Formula, Symmetry, Case, Method, Remark, Average volume per atom [Å^3/atom]
KGaGe, P63/mmc, -, DFT (PBEsol), -, 27.5
hexagonal aluminum monoselenide (AlSe), "P63/mmc, No. 194", -, rev-vdW-DF2, -, 20.5
rhombohedral ordered Mg0.5Zn0.5O, "R3m, No. 160", +2% biaxial strain in the (0001) plane, DFT-LDA, -, 11.7
InAl3As4, P-43m, -, MACE-MPA-0 (machine-learned potential), -, 24.8
monoclinic Sc6As2PSb3, "C2/m, No. 12", -, HSE06 hybrid DFT, -, 22.4
tetragonal ordered Mg0.4Zn0.6O, "I-4m2, No. 119", at 3 GPa, PET-OMAD-S+D3(BJ) (machine-learned potential), -, 11.4
trigonal Cd3Ga3Te2SeI3, "P31m, No. 157", -, HSE06+D3, -, 32.8
orthorhombic VIr5, "Cmmm, No. 65", -, DFT (PBEsol), doubtful: it relaxed to a cell whose proportions differ from the given one's by over 8%, 13.8
HfZr2, P6/mmm, -, HSE06 hybrid DFT, -, 22.7
YIn2GaN4, P-42m, -, TM, -, 15.1
TiRh2Ge, I4/mmm, -, HSE06 hybrid DFT, -, 13.9
GdScO2, R-3m, at 4 GPa, DFT (PBEsol), -, 16.4